r2SCAN+rVV10 predicts that the reaction O-H* + (O)2SiCl2* → (O)3SiCl* + HCl (later ligand exchange; following O-H* + SiCl4 → O-SiCl3* + HCl and then O-H* + O-SiCl3* → (O)2SiCl2* + HCl; the grafted Si is bonded to two O of the surface) on hydroxylated α-Al₂O₃(0001) surface with 15.3 nm⁻² of bridging OH (1.37 nm² cell) (remark: not checked against measurements) has a reaction energy (to the separated products) of 0.67 eV, a reaction energy (to the adsorbed products, before desorption) of 0.19 eV and a desorption energy of the gaseous product of 0.47 eV.
RPBE//rev-vdW-DF2 predicts that CH₃CH₂I* → C₂H₅* + I* on Ru(0001) precovered with 4.9 I/nm² (1.02 nm² cell) (remark: not checked against measurements) has a reaction energy (each species adsorbed separately) of -0.09 eV.
PBE0-D3(BJ) on r2SCAN+rVV10 geometries predicts that the reaction La-O + HCl → La-Cl + H-O of one molecule with one La-O bond in amorphous La2O3 (at one 2.33 Å bond picked for a low transition state, with the attacked La bonded to 5 O, and the leaving O to 3 La at angles of 104° and 141° to the bond) (remark: the same calculation in r2SCAN+rVV10 missed its lab check on reaction energies; a learned potential made the glass; other bonds change too; the search is unsure in glasses with a metal; the molecule falls apart with no barrier; the attacked bond doesn't fully break) has a reaction energy (from the free gas and the empty glass, negative if favourable) of -3.01 eV.
optB88-vdW//rev-vdW-DF2 gives the reaction Rh(C2H4)2(acac)* → Rh(CH3C(O)CHC(CH2)O)(C2H4)2* + H* on Rh(100) (acac: acetylacetonate) (remark: this method puts whole depositions too far uphill) a reaction energy (each species adsorbed separately) of -0.47 eV.
RPBE//rev-vdW-DF2 predicts that the reaction Al(C2H5)3* + RuF5* → Al(C2H5)3F* + RuF4* on Al/Ru-terminated RuAl(110) (remark: this method puts whole depositions too far uphill; a bond is so stretched that an adsorbate may be little more than its pieces) has a reaction energy (each species adsorbed separately) of -1.04 eV.
optB88-vdW//rev-vdW-DF2 gives the surface reaction Al(C₂H₅)₃* → Al(C₂H₅)₂* + C₂H₅* on θ-phase CuAl₂(101) (Al/Cu termination) (remark: this method puts whole depositions too far uphill) a reaction energy (each species adsorbed separately) of -0.31 eV.
r2SCAN on r2SCAN+rVV10 geometries gives the reaction Y-O + HBr → Y-Br + H-O of one molecule with one Y-O bond in Y₂O₃ in non-crystalline form (at one 2.21 Å bond picked as typical, with the attacked Y bonded to 6 O, and the leaving O to 4 Y at angles of 100°, 104° and 123° to the bond) (remark: the same calculation in r2SCAN+rVV10 missed its lab check on reaction energies; a learned potential made the glass; other bonds change too; the search is unsure in glasses with a metal; the molecule falls apart with no barrier; the attacked bond doesn't fully break) a reaction energy (from the free gas and the empty glass, negative if favourable) of 0.11 eV.
rev-vdW-DF2 predicts that the reaction Hf(CH3)2(NH3)Cp2* → Hf(CH3)2Cp2* + NH3* on Hf/N-terminated HfN(100) (remark: this method puts whole depositions too far uphill; an adsorbate's ring lies on the surface, and has nearly left its metal; an adsorbed state has a lower form, perhaps behind a barrier) has a reaction energy (each species adsorbed separately) of 0.57 eV.
rev-vdW-DF2//r2SCAN+rVV10 predicts that the etch step (*N)2(*NH)SiF + HF(g) + H2O(g) → (*N)(*NH)SiF2 + *NH + H2O(g) (HF breaking the Si-N back bond (to *N), with H2O as the proton's relay) on amorphous Si₃N₄ with surface concentrations [F] = 4.3 nm⁻² and [NH] = 4.3 nm⁻² (at the Si that starts bonded to F at 1.59, N at 1.69, N at 1.80 and N at 1.84 Å, whose 1.80 Å bond breaks, 1.16 nm² cell) (remark: not checked against measurements; a ligand bridges two atoms, which the equation doesn't show; its edge-sharing tetrahedra may be unusually reactive; one patch of a glass that a learned potential made; one site of one small amorphous model; the surface is metastable, as it has a lower form) has a reaction energy (from the separated reactants to the separated products) of -0.07 eV.
r2SCAN+rVV10 predicts that the reaction O-H* + O-Pd(hfac)* → (O)2Pd* + Hhfac (later ligand exchange; following O-H* + Pd(hfac)2 → O-Pd(hfac)* + Hhfac; the grafted Pd is bonded to one O and one OH of the surface) on amorphous SiO2 with 4.1 OH per nm² (1.45 nm² cell) (remark: not checked against measurements; one patch of a glass that a learned potential made) has a reaction energy (to the separated products, at the best site found) of 2.89 eV.
HSE06-D3(BJ)//r2SCAN+rVV10 predicts that the etch step (*NH)2(*O)SiF + HCl(g) → (*NH)2SiClF + *OH (HCl breaking the Si-O back bond) on a-Si₂N₂O (1.7 NH₂ nm⁻², 3.4 OH nm⁻², 3.4 NH nm⁻²) (at the Si that starts bonded to F at 1.59, O at 1.64, N at 1.69 and N at 1.71 Å, whose 1.64 Å bond breaks, 1.18 nm² cell) (remark: not checked against measurements; its edge-sharing tetrahedra may be unusually reactive; one patch of a glass that a learned potential made; one site of one small amorphous model; the surface is metastable, as it has a lower form) has a reaction energy (from the separated reactants to the product) of -0.18 eV.
optB88-vdW//rev-vdW-DF2 gives the reaction Ni(Me-amd)2* + H* → Ni(Me-amd)* + HMe-amd* on Ni/Si-terminated NiSi(010) (axes b < a < c) (HMe-amd: N,N'-dimethylacetamidine, Me-amd: N,N'-dimethylacetamidinate) (remark: this method puts whole depositions too far uphill; the surface itself rearranges) a reaction energy (each species adsorbed separately) of -0.80 eV.
PBE0-D3(BJ) on r2SCAN+rVV10 geometries gives the reaction Si-N + HBr → Si-Br + H-N of one molecule with one Si-N bond in a-SiBCN (8 at.% H, Si₂₈B₂₄N₅₄C₈H₁₀ supercell) (at one 1.66 Å bond picked as typical, with the attacked Si bonded to 3 N and 1 C, and the leaving N to 1 B and 1 Si at an angle of 144° to the bond) (remark: the same calculation in r2SCAN+rVV10 missed its lab check on reaction energies; the glass is a bond-switching model; other bonds change too; this glass's gap and easiest reactions may be those of defects; the molecule splits at another bond first; the attacked bond doesn't fully break) a reaction energy (from the free gas and the empty glass, negative if favourable) of 2.13 eV.
rev-vdW-DF2 gives CH₂C* → CH₂* + C* on Al-terminated Ni₂Al₃(101̄1) (remark: not checked against measurements) a reaction energy (each species adsorbed separately) of -0.35 eV.
rev-vdW-DF2 predicts that the reaction H2* → 2 H* on Si-terminated CoSi2(111) precovered with 10.8 H per nm² (1.12 nm² cell) (remark: not checked against measurements) has a reaction energy (each species adsorbed separately) of -0.51 eV.
r2SCAN+rVV10 gives the reaction CH3* + H* → CH4(g) (recombinative desorption) at two top atoms that face each other across a trough (Si-CH3 and Ge-H) on otherwise H-terminated Si(110) (1.25 nm² cell) (remark: not checked against measurements) a reaction energy (to the separated products) of 1.70 eV, a reaction energy (to the adsorbed products, before desorption) of 1.60 eV and a desorption energy of the gaseous product of 0.10 eV.
r2SCAN+rVV10 gives the reaction Ge-Se + NH3 → Ge-NH2 + H-Se of one molecule with one Ge-Se bond in amorphous GeSe2 (mean over 3 typical bonds) (remark: this method missed its lab check on reaction energies; a learned potential made the glass) a reaction energy (from the free gas and the empty glass, negative if favourable) of 0.82 eV.
r2SCAN+rVV10 predicts that the ligand transfer O* + TaF5 → O-TaF4* + F*, which hands F to a top Hf atom (originally bonded to 6 O) on m-HfO₂(1̄11), clean surface (1.31 nm² cell) (remark: not checked against measurements; the ligand ends on another atom) has a reaction energy (from the separated reactants to the product, at the best site found) of -3.77 eV.
RPBE//r2SCAN+rVV10 predicts that the etch step (*Si)2(*SiH)Si• + Br2(g) → (*Si)2(*SiH)SiBr + Br(g) (the dangling bond taking Br from Br2) on (2×1) Si(100) with one hydrogen atom chemisorbed on each atom of the surface dimers (1.18 nm² cell) (remark: not checked against measurements; without the halogen atom's spin-orbit coupling) has a reaction energy (from the separated reactants to the separated products) of -1.14 eV and a reaction energy (from the separated reactants to the adsorbed products, before desorption) of -1.38 eV.
optB88-vdW//rev-vdW-DF2 gives the reaction Al(acac)Cl2* → Al(acac)Cl* + Cl* on Al-terminated NiAl(100) (acac: acetylacetonate) (remark: this method puts whole depositions too far uphill; an adsorbate has partly split) a reaction energy (each species adsorbed separately) of -0.27 eV.
r2SCAN+rVV10 gives the reaction Zr-O + HBr → Zr-Br + H-O of one molecule with one Zr-O bond in Zr₂Al₂O₇ in non-crystalline form (at one 2.03 Å bond picked for a low transition state, with the attacked Zr bonded to 7 O, and the leaving O to 1 Al and 2 Zr at angles of 104° and 129° to the bond) (remark: this method missed its lab check on reaction energies; a learned potential made the glass; other bonds change too; the search is unsure in glasses with a metal; the molecule falls apart with no barrier; the attacked bond doesn't fully break) a reaction energy (from the free gas and the empty glass, negative if favourable) of 0.37 eV.
r2SCAN+rVV10 predicts that the etch step *Ga + *AsH2 + HBr(g) → *Ga-Br + AsH3(g) (HBr turning AsH2 into AsH3; once the site has reacted with 1 HBr) on GaAs(110) whose top Ga and As atoms carry one OH and one H respectively (1.35 nm² cell) (remark: not checked against measurements; the surface is metastable, as it has a lower form) has a reaction energy (from the separated reactants to the separated products) of -0.35 eV.
rev-vdW-DF2 predicts that the reaction Si3H8* → SiH3SiH2SiH2* + H* on Si-terminated NbSi2(10-12) precovered with 3.9 N(CH3)2 per nm² (1.53 nm² cell) (remark: not checked against measurements; an adsorbed state may be short-lived; it may split as it lands; the layer rearranges into a higher form than its reference, and a lower one may exist; an adsorbate has partly split) has a reaction energy (each species adsorbed separately) of -0.65 eV.
PBE0-D3(BJ) on r2SCAN+rVV10 geometries predicts that the reaction Sr-O + H2 → Sr-H + H-O of one molecule with one Sr-O bond in SrTiO₃ in non-crystalline form (mean over 3 typical bonds) (remark: the same calculation in r2SCAN+rVV10 missed its lab check on reaction energies; a learned potential made the glass; the search is unsure in glasses with a metal; reducing the cations instead may be far more favourable; many such bonds gave no path; at some sites the attacked bond doesn't fully break) has a reaction energy (from the free gas and the empty glass, negative if favourable) of 1.05 eV.